Ag2SnTe3 (space group Cmc2_1, orthorhombic) by r2SCAN+rVV10 → elastic constant (C11) 60.3 GPa, elastic constant (C12) 35.8 GPa, elastic constant (C13) 31.4 GPa, elastic constant (C22) 59.4 GPa, elastic constant (C23) 31.1 GPa, elastic constant (C33) 72.7 GPa
Zr3ZnAl3 (space group C2/m, monoclinic) by DFT (r2SCAN) → elastic constant (C11) 207 GPa, elastic constant (C12) 81.5 GPa, elastic constant (C13) 53.9 GPa, elastic constant (C22) 130 GPa, elastic constant (C23) 109 GPa, elastic constant (C33) 194 GPa
Ti3Al3C5 (space group P6_3/mmc, hexagonal) by DFT (r2SCAN) → elastic constant (C11) 447 GPa, elastic constant (C12) 147 GPa, elastic constant (C13) 92.6 GPa, elastic constant (C33) 375 GPa, elastic constant (C44) 176 GPa
Ti2RhPd2 (space group Cmcm, orthorhombic) by DFT (r2SCAN) (remark: elastically unstable) → elastic constant (C11) 268 GPa, elastic constant (C12) 155 GPa, elastic constant (C13) 141 GPa, elastic constant (C22) 290 GPa, elastic constant (C23) 127 GPa, elastic constant (C33) 306 GPa